First-principles data

Crystal & Case & Theory & Remark & E$_{vac}$(modified) − E$_{vac}$(unmodified), each relative to the potential deep in the slab [eV] \\
\hline
GaN(0001) with 7.6 × 10¹⁴ HF/cm² adsorbed on an initial termination of 75% Ga–NH$_2$ and 25% Ga–NH$_3$ & surface area of 1.05 nm² per cell & r2SCAN+rVV10 & the polar slab has an unscreened field & 0.60 \\
AlN(0001), with three F for every four top Al atoms, after replacing 1.0 N per nm² by 3 F each & surface area of 1.00 nm² per cell & r2SCAN+rVV10 & a rebuilt layer, which a real surface needn't reach; the polar slab has an unscreened field & 0.50 \\
Ge(111), with one H on each top Ge atom, after replacing 4.8 H per nm² by F & 1.25 nm² cell & r2SCAN+rVV10 & this method missed its lab check on level shifts & 1.86 \\
initially bare tetragonal SrTiO3(001), SrO-ended, after adsorbing 9.9 HF per nm² & 1.21 nm² cell & RPBE//r2SCAN+rVV10 & a rebuilt layer, which a real surface needn't reach & 2.42 \\
initially bare monoclinic HfO2(-111), after adsorbing 5.3 HF per nm² & 1.31 nm² cell & rev-vdW-DF2//r2SCAN+rVV10 & a rebuilt layer, which a real surface needn't reach & 0.02 \\